Within r²SCAN, a (103)-oriented surface of tetragonal Th5Si4 (thorium silicide) in #92 is found to have a γ_surf of 1.31 J m⁻².

Within r²SCAN, cubic Y4Si3 (yttrium silicide) in #220 is found to have a density ρ of 4.30 g/cm3, an energy relative to competing phases of 6 meV atom⁻¹, an E_coh per atom of 5.18 eV/atom and a DOS at EF of 0.07 per eV per atom.

tetragonal Cd1 Mg24 Ni3 O32 Zn4 in #139 was studied in r2SCAN+U, where its density ρ equals 4.50 g/cm3 and its energy relative to competing phases equals 27 meV atom⁻¹.

Within r2SCAN+rVV10, orthorhombic Na2 O7 Si2 Zn2 in #40 is found to have a bulk modulus K of 75 GPa.

Within G0W0 with the Bethe-Salpeter equation (from r2SCAN), Li2NiO3 in C2/m (remark: estimated for the indirect exciton, with the direct one at 1.75 eV) is found to have a theoretical Eg^opt (G0W0+BSE) of 1.59 eV.

Within HSE06, CsBi5S8 in C2/m is found to have a theoretical smallest direct band-gap energy Eg,dir of 1.77 eV, a theoretical band gap in the presence of spin-orbit coupling of 1.02 eV, a density ρ of 5.76 g/cm3 and an energy relative to competing phases of 21 meV atom⁻¹.

BaSrCaMoO6 in F-43m was studied in r²SCAN, where its volume per atom equals 14.4 Å3/atom.

A (211)-oriented surface of tetragonal Cu2HgSnTe4 (copper mercury tin telluride) in #82 was studied in r2SCAN+rVV10, where its γ_surf equals 0.48 J m⁻².